## CdMg3ZnS2Te3 (Cm), -0.8% (001) biaxial strain
r²SCAN results
elastic strain energy: 0.699 meV atom⁻¹
average in-plane stress (tensile positive): -0.495 GPa

## CuHg2BS4 (I-4), +1.5% strain along [100], no Poisson relaxation
PET-OMat-S (machine-learned potential) results
elastic strain energy: 1.335 meV atom⁻¹
applied uniaxial stress (σ > 0 for tension): 1.421 GPa

## cubic mercury(II) telluride (F-43m), uniaxial [111] strain of +1%
GGA-PBEsol results
elastic strain energy: 0.555 meV atom⁻¹
applied uniaxial stress (σ > 0 for tension): 0.530 GPa

## Au2ZnSiS4 (Pmn2_1), -1.2% (001) biaxial strain
GGA-PBEsol results
elastic strain energy: 1.074 meV atom⁻¹
average in-plane stress (tensile positive): -0.654 GPa

## LiNbO3-type ZnSnO3 (R3c), +3% uniaxial strain along [1-100]
DFT-LDA results
elastic strain energy: 6.828 meV atom⁻¹
applied uniaxial stress (σ > 0 for tension): 6.718 GPa

## TeO2 (Fdd2), -1% uniaxial strain along [010]
GGA-PBEsol results
remark: doubtful: it relaxed to a cell whose proportions differ from the given one's by over 8%
elastic strain energy: 0.517 meV atom⁻¹
applied uniaxial stress (σ > 0 for tension): -1.006 GPa

## RhSn2 (I4/mcm), +2% (001) biaxial strain
r2SCAN+D3(BJ) results
remark: doubtful
elastic strain energy: 11.62 meV atom⁻¹

## HgMgSe2 (Pmc21), +3.6% biaxial strain in the (001) plane, other dimensions held
MS2 results
elastic strain energy: 22.93 meV atom⁻¹
average in-plane stress (tensile positive): 3.473 GPa

## Al2NP (Pmn2_1), (001) biaxial strain, ε∥ = +2%, ε⊥ = 0
r²SCAN results
elastic strain energy: 11.87 meV atom⁻¹
average in-plane stress (tensile positive): 6.338 GPa

## hexagonal gadolinium sesquioxide (P-3m1), -3.6% (10-10) biaxial strain
rigid-ion Morse (force field) results
elastic strain energy: -5.705 meV atom⁻¹
average in-plane stress (tensile positive): 0.742 GPa

## NaLiCdO2 (P3m1), -1.5% (11-20) biaxial strain
AM05 results
elastic strain energy: 2.140 meV atom⁻¹
average in-plane stress (tensile positive): -1.867 GPa

## Mg5SSe4 (I4/mmm), +0.75% (001) biaxial strain
BEEF-vdW results
elastic strain energy: 0.894 meV atom⁻¹
average in-plane stress (tensile positive): 0.931 GPa

## MgZnO2 (R3m), +1% biaxial strain in the (0001) plane
PET-MAD-S 1.6 (machine-learned potential) results
elastic strain energy: 2.106 meV atom⁻¹
average in-plane stress (tensile positive): 2.713 GPa

## Hf2Ti2SSe7 (P3m1), (0001) biaxial strain, ε∥ = +2%, ε⊥ = 0
r2SCAN+D3(BJ) results
elastic strain energy: 8.261 meV atom⁻¹
average in-plane stress (tensile positive): 2.795 GPa

## MgZnCd2Te4 (Cm), +3% (010) biaxial strain
GGA-PBEsol results
elastic strain energy: 12.65 meV atom⁻¹
average in-plane stress (tensile positive): 2.072 GPa

## magnesium metasilicate post-perovskite (Cmcm), +2% strain along [010], no Poisson relaxation
GGA-PBEsol results
elastic strain energy: 4.026 meV atom⁻¹
applied uniaxial stress (σ > 0 for tension): 7.781 GPa

## Mg2AgAlSe4 (I-42m), +1.6% (001) biaxial strain
DFT-LDA results
elastic strain energy: 1.866 meV atom⁻¹
average in-plane stress (tensile positive): 0.768 GPa

## RbK2LaBr6 (R3), -0.5% (0001) biaxial strain
GGA-PBEsol results
elastic strain energy: 0.118 meV atom⁻¹
average in-plane stress (tensile positive): -0.093 GPa

## BeHg3TeS3 (R3m), uniaxial [1-100] strain of -1.6%
mBEEF results
elastic strain energy: 0.975 meV atom⁻¹
applied uniaxial stress (σ > 0 for tension): -0.743 GPa

## Mg2Hg3Se3Te2 (R3m), +1.5% (0001) biaxial strain
HSE results
elastic strain energy: 3.401 meV atom⁻¹
average in-plane stress (tensile positive): 1.169 GPa

## GeSi2 (P-3m1), -0.5% biaxial strain in the (0001) plane
Tersoff (force field) results
elastic strain energy: 0.678 meV atom⁻¹
average in-plane stress (tensile positive): -1.046 GPa

## Cu2AlBS4 (I-4), +0.8% (001) biaxial strain
GGA-PBEsol results
elastic strain energy: 0.819 meV atom⁻¹
average in-plane stress (tensile positive): 1.027 GPa

## D022 TaPd3 (I4/mmm), uniaxial [100] strain of +3.6%
PET-MAD-S 1.6 (machine-learned potential) results
elastic strain energy: 8.123 meV atom⁻¹
applied uniaxial stress (σ > 0 for tension): 4.843 GPa

## Mg2CdHgS2Se2 (Pmm2), +3% biaxial strain in the (010) plane, other dimensions held
r²SCAN results
elastic strain energy: 16.86 meV atom⁻¹
average in-plane stress (tensile positive): 3.283 GPa

## Ga3AlPAs3 (Pmm2), +3% biaxial strain in the (001) plane, other dimensions held
GGA-PBEsol results
elastic strain energy: 19.42 meV atom⁻¹
average in-plane stress (tensile positive): 4.401 GPa

## Ta3Nb4 (I4/mmm), -1.6% (001) biaxial strain
PET-OMAD-S (machine-learned potential) results
elastic strain energy: 3.624 meV atom⁻¹
average in-plane stress (tensile positive): -2.264 GPa

## Fr2RbH3 (I4/mmm), -2% (100) biaxial strain
PET-MAD-S 1.6 (machine-learned potential) results
elastic strain energy: 2.116 meV atom⁻¹
average in-plane stress (tensile positive): -0.550 GPa

## Ir2CoNi (C2/m), +1.5% strain along [100], no Poisson relaxation
MACE-MPA-0 (machine-learned potential) results
elastic strain energy: 4.071 meV atom⁻¹
applied uniaxial stress (σ > 0 for tension): 6.546 GPa

## tetragonal SrHfO3 (I4/mcm), +3% biaxial strain in the (001) plane, other dimensions held
GGA-PBEsol results
elastic strain energy: 25.15 meV atom⁻¹
average in-plane stress (tensile positive): 9.339 GPa

## LiZrPtIn (F-43m), -1% biaxial strain in the (001) plane
r²SCAN results
elastic strain energy: 2.025 meV atom⁻¹
average in-plane stress (tensile positive): -1.756 GPa

## ZrSHCl (R3m), uniaxial [1-100] strain of -2.4%
r2SCAN+D3(BJ) results
elastic strain energy: 5.307 meV atom⁻¹
applied uniaxial stress (σ > 0 for tension): -4.240 GPa

## HfZrSi2O8 (I-4), +2.4% biaxial strain in the (001) plane, other dimensions held
r²SCAN results
elastic strain energy: 21.93 meV atom⁻¹
average in-plane stress (tensile positive): 14.18 GPa